First-principles data

methylated a-SiO<sub>2</sub> (SiOCH model) with 2.8 Si-CH<sub>3</sub> and 1.4 OH per nm², reaction benzotriazole → C6H4N3* + H* (by N-H scission, opening one of the surface's Si-O bonds), 1.45 nm² cell, gas at 10 Pa by transition-state theory on rev-vdW-DF2//r2SCAN+rVV10 (remark: this method missed its lab check on sticking probabilities; one patch of a glass that a learned potential made; the slab may have a lower form; with estimated vibrations) -> log10 of the surface reaction rate constant relative to the adsorbed state, k in s⁻¹, T = 250 °C -6.7